Task: estimate the r²SCAN+rVV10 result for the PaC2 (1 1 0) surface in I4/mmm.
Answer: surface formation energy 1.53 J/m²

Task: estimate the DFT-r2SCAN result for the Mg7Sc16VO32 (1 0 0) surface in P-43m (remark: may be polar).
Answer: surface formation energy 1.46 J/m²

Q: What does r²SCAN+rVV10 give for the ZnGa2GeN4 (1 2 0) surface in Pmn2_1?
A: The surface formation energy is 2.08 J/m².

Q: What does DFT-r2SCAN give for the (30-31) surface of TmFe3Si2 in P6/mmm?
A: The surface formation energy is 2.09 J/m².

Task: estimate the r²SCAN+rVV10 result for the GaSb15Br48 (2 1 0) surface in Cm.
Answer: surface formation energy 0.15 J/m²

Q: What does DFT-r2SCAN give for the (311) surface of Ga4AsP3 in P-43m?
A: The surface formation energy is 1.07 J/m².

Q: What does DFT-r2SCAN give for the GdCu4Au (3 3 1) surface in F-43m?
A: The surface formation energy is 1.60 J/m².

Q: What does DFT-r2SCAN give for the ErSiO (0001) surface in R-3m?
A: The surface formation energy is 1.08 J/m².

Task: estimate the DFT-r2SCAN result for the InVO4-V (1 1 -1) surface.
Answer: surface formation energy 0.80 J/m²

Q: What does r²SCAN+U give for the Y16TaMo15O48 (1 0 -1) surface in P-1?
A: The surface formation energy is 1.42 J/m².

Task: estimate the DFT-r2SCAN result for the (104) surface of TbMn2Ge2 in I4/mmm.
Answer: surface formation energy 1.21 J/m²

Task: estimate the DFT-r2SCAN result for the Tl24MgZn7Cl40 (1 1 0) surface in I-4m2.
Answer: surface formation energy 0.15 J/m²

Task: estimate the DFT-r2SCAN result for the Fe7Ni2 (10-16) surface in P-3m1.
Answer: surface formation energy 2.56 J/m²

Q: What does DFT-r2SCAN give for the olivine-type NaSmGeO4 (0 1 0) surface (remark: may be polar)?
A: The surface formation energy is 1.28 J/m².

Q: What does DFT-r2SCAN give for the (211) surface of Ge7Si in P-43m (remark: may be polar)?
A: The surface formation energy is 1.26 J/m².

Task: estimate the r²SCAN+rVV10 result for the Rb3GeTe3 (1 1 1) surface in C2/c.
Answer: surface formation energy 0.33 J/m²

Q: What does DFT-r2SCAN give for the (010) surface of Cd3Zn2TeSe4 in Imm2?
A: The surface formation energy is 0.33 J/m².

Q: What does r²SCAN+rVV10 give for the VMoB2 (1 1 1) surface in Amm2?
A: The surface formation energy is 3.38 J/m².

Task: estimate the DFT-r2SCAN result for the (211) surface of ErVO4 in I41/a.
Answer: surface formation energy 1.07 J/m²

Task: estimate the DFT-r2SCAN result for the Ta3Ni7 (1 -1 1) surface in P-1 (without spin polarization).
Answer: surface formation energy 2.76 J/m²

Q: What does r²SCAN+rVV10 give for the (101) surface of stannite Cu2HgGeS4 in I-42m?
A: The surface formation energy is 0.61 J/m².

Q: What does DFT-r2SCAN give for the Ti3Nb13 (0 1 3) surface in Amm2?
A: The surface formation energy is 2.27 J/m².

Task: estimate the DFT-PBEsol result for the Hf4BN2 (1 3 0) surface in Cmcm.
Answer: surface formation energy 2.12 J/m²

Task: estimate the DFT-r2SCAN result for the Rb2Cd2O3 (1 0 -2) surface in P2_1/c.
Answer: surface formation energy 0.48 J/m²